Simulation summary

Crystal, System, Functional, Remark, Closest Si-Ti separation at the solute atom [angstrom], Closest Si-Al separation at the solute atom [angstrom], Bader charge of the Si solute [e], Voronoi cell volume of the Si solute [Å³]
Si on the Sc site at the coincidence interface between Al3Sc(111) and Ti-terminated TiN(111), "most stable site, one solute atom per 0.87 nm², matched at 1:4 surface cells, rotated by 0°, TiN strained by -3.4% and -3.4%", DFT (r2SCAN), "an idealized interface, with no sites tried inside the TiN", 2.64, 2.85, -1.51, 16.0